crystal; system; method; remark; molecular adsorption energy (negative if bound) [eV]
clean copper (111) surface; "HfCl4 adsorbed on a full inhibitor layer of butylsilane (bound by SiH3(nBu) → SiC4H11* + ½ H2; 6.1 per nm²), less one molecule per cell,, A = 1.48 nm² per cell"; rev-vdW-DF2//r2SCAN+rVV10; not checked against measurements; -0.40
amorphous HfO2 with 6.7 OH per nm²; "tetrakis(dimethylamido)hafnium adsorbed on a full inhibitor layer of CF3COOH (bound by CF3COOH + OH* → C2O2F3* + H2O; 4.2 per nm²), 1.19 nm² cell"; rev-vdW-DF2//r2SCAN+rVV10; "not checked against measurements; one patch of a glass that a learned potential made"; -0.59
amorphous SiO2 surface with 4.1 F atoms per nm²; tetrakis(ethylmethylamido)hafnium adsorbed, A = 1.45 nm² per cell; optB88-vdW//r2SCAN+rVV10; "not checked against measurements; one patch of a glass that a learned potential made; the slab has a lower form"; -1.54
bare TiN(100); "bis(acetylacetonato)dicarbonylruthenium adsorbed on a full inhibitor layer of aniline (bound by aniline → C6H6N* + ½ H2; 4.5 per nm²), less one molecule per cell,, 1.78 nm² cell"; optB88-vdW//r2SCAN+rVV10; not checked against measurements; -1.05